Simulation summary

Formula, Symmetry, Case, Theory, Remark, Substitution energy [eV]
Mo5WN6, R32, "Zr_Mo (site 1 of 3), 1 out of 20", DFT-HSE06, doubtful: the cell isn't fully relaxed, -3.37
IrTiP, P31m, "S_P (9-fold site), 1 out of 9", SCAN, doubtful: it includes the strain energy of another functional's geometry, 0.94
Co3B2O6 kotoite, -, "Cu_Co (site 1 of 2), 1 out of 12", r2SCAN+rVV10, not the ground state, 0.79
RhScLiSb, F-43m, "Ru_Rh, 1 out of 8", DFT-PBEsol, -, 1.15
CeMo6S8, R-3, "Cr substituting for Mo, 1 in 12", DFT-PBEsol, -, 0.28
Al2GaN2As, P3m1, "Hg_Al (site 3 of 4), 1 out of 16", rMS-RPBEl, doubtful: it includes the strain energy of another functional's geometry, 3.32
AgScRb2F6, I4/mmm, "Cl_F, 1 out of 18", DFT-r2SCAN, -, 2.19
Ni4RhNb, F-43m, "Ta_Nb, 1 out of 4", DFT-r2SCAN, -, -0.17
OsTl2NiO6, Fm-3m, "Cr_Ni, 1 out of 4", DFT-r2SCAN, not the ground state; doubtful, -2.82
AlB2-type TiB2, P6/mmm, "Pb substituting for Ti, 1 in 8", DFT-r2SCAN, -, 10.07
L12 Pd3Fe, -, "Bi_Fe, 1 out of 8", DFT-HSE06, doubtful, -0.17
AgLaSeTe, P2_1/c, "I_Te, 1 out of 8", DFT-HSE06, doubtful: it includes the strain energy of another functional's geometry, 0.90
Ga4Pd3Pt, R3, "Al_Ga (next to 6 Ga, 6 Pd and 1 Pt), 1 out of 16", SevenNet-0 (machine-learned potential), -, -0.60
NbSe2Br2, C2/m, "Te substituting for Se (site 1 of 2), 1 in 20", rVV10, -, 0.46
Nb5Ta4, P-3m1, "Mn_Ta (next to 8 Nb), 1 out of 16", DFT-r2SCAN, -, 0.57
Cu3CsO2, P-3m1, "Zn_Cu, 1 out of 18", r2SCAN+rVV10, doubtful: it includes the strain energy of another functional's geometry, 1.01